Computed values

PbGeO3 in R3c, neutral Pb vacancy, 30-atom cell, from the pure elements
functional: DFT (PBE)
formation energy: 3.47 eV